Within r²SCAN, Au2MnGeS4(100) in I-4 is found to have a surface energy of 0.26 J/m2.

In5Li2(100) in P4/mbm was studied in r²SCAN, where its surface energy equals 0.54 J/m2.

Within r²SCAN, the (010) surface of Hf3ZnO in Cmcm is found to have a surface energy of 1.59 J/m2.

Within r²SCAN, NaGeBO4(100) in I-4 is found to have a surface energy of 1.48 J/m2.

chalcopyrite MgSiAs2(102) was studied in r²SCAN, where its surface energy equals 0.75 J/m2.

AlTi4(105) in Imma was studied in r²SCAN, where its surface energy equals 1.95 J/m2.

Within r2SCAN+rVV10, the (021) surface of KAuO2 in Pmmm is found to have a surface energy of 0.47 J/m2.

ZrCuKTe3(011) in Cmcm was studied in r²SCAN, where its surface energy equals 0.27 J/m2.

Rh2HoGe2(103) in I4/mmm was studied in r²SCAN, where its surface energy equals 1.32 J/m2.

Within r²SCAN, In3CuSe5(101) in P1 is found to have a surface energy of 0.38 J/m2.

ordered Ga0.75Al0.25N(210) in Pmn2_1 was studied in r²SCAN, where its surface energy equals 2.00 J/m2.

Within r²SCAN, Pd8Ge2Si(001) in C2/m is found to have a surface energy of 1.43 J/m2.